Simulation summary

Within r2SCAN, BaIrSi₃ [I4mm, #107] is found to have a theoretical density of 7.09 g/cm3, a formation energy ΔEcp relative to the most competing phases of 66 meV/atom, an energy of cohesion of 5.19 eV per atom and a N(EF) of 0.34 per eV per atom.